1. a-SiOCN (11 at.% H, Si40O40N18C10H14 supercell), reaction Si-O + HCl → Si-Cl + H-O of one molecule with one Si-O bond, one typical site, d(Si–O) = 1.66 Å, ∠Si–O–Si = 120°, attacked Si coordination 2 O + 1 N + 1 C, leaving O coordination 2 Si: r2SCAN+rVV10 (remark: barely checked against measurements; the glass is a bond-switching model; probably about 0.2 eV too low, to judge by coupled cluster on molecules; the highest of 2 saddles) transition state energy E_TS (referenced to the free gas and pristine glass) 2.06 eV, barrier height from the molecule's lowest-energy configuration adjacent to the bond 2.18 eV